DFT results

We ran GGA-PBEsol on SrZn4Cu [Cmmm] (remark: doubtful) and found that its energy of mixing ΔE_mix (reference states: SrCu5 and SrZn5, both in space group P6/mmm) is -13.54 meV/atom.